Crystal	Space group	Method	Result
SrScPt2Zn2	P-3m1	DFT-r2SCAN	ε2^inter(3 eV) 12; ε2^inter(5 eV) 5.0
Ni2IrS4	Imma	DFT-r2SCAN	Fermi-level density of states 0.60 per eV per atom
CaYCuTeSe2	Cmcm	r²SCAN+rVV10	electric field gradient Vzz at Cu 1.80 ×10²¹ V/m²; EFG asymmetry parameter η at the Cu site 0.27; magnitude of the Cu quadrupole coupling constant 9.56 MHz; highest-frequency Cu NQR line 4.83 MHz; electric field gradient Vzz at Te -9.75 ×10²¹ V/m²; EFG asymmetry parameter η at the Te site 0.51
V2Mn21C6	P1	DFT-r2SCAN	atomic volume 10.6 Å3/atom
Y6C2ON2	C2/m	DFT-r2SCAN	average partial charge on yttrium by Bader partitioning 1.77 e; average partial charge on carbon by Bader partitioning -2.28 e; average partial charge on oxygen by Bader partitioning -1.53 e; average partial charge on nitrogen by Bader partitioning -2.00 e
La7Mg	Fm-3m	DFT-r2SCAN	reflectivity (450 nm) 74 %; reflectivity (550 nm) 75 %; reflectivity (633 nm) 75 %; reflectivity (650 nm) 75 %
K2InPuBr6	P21/c	r²SCAN+rVV10	formation energy relative to the convex hull 51 meV/atom; cohesive energy Ec 3.41 eV/atom; density 4.33 g/cm3; E_form (SOC) -1.692 eV/atom
YZnInTe3	Pnma	r²SCAN+rVV10	conduction-band density-of-states effective mass 1.3 m0; Nc at 300 K 3.8e+19 cm⁻³; energy offset of the second conduction band from the first 0.00 eV; hole effective mass 0.53 m0; hole DOS effective mass 0.84 m0; effective valence band density of states (300 K) 1.9e+19 cm⁻³
MnFe3Rh4	P4/mmm	DFT-r2SCAN	Fermi-level density of states 0.33 per eV per atom
Ti4GaC3 MAX phase	-	DFT-r2SCAN	ε2^inter(3 eV) 15; ε2^inter(5 eV) 12
YSn2Ge	P4/mmm	DFT-r2SCAN	per-atom electron population of the occupied Y(4d) states 2.2; occupied Y 4d band centre relative to EF -3.13 eV; per-atom electron population of the occupied Sn(5s) states 1.5; occupied Sn 5s band centre relative to EF -7.26 eV; per-atom electron population of the occupied Sn(5p) states 2.5; occupied Sn 5p band centre relative to EF -3.48 eV
Ni5Cu2Sb	I4/mmm	DFT-r2SCAN	hyperbolic window width 0.00 eV; mean imaginary dielectric constant ε₂ due to interband transitions at wavelengths of 800 to 2500 nm 51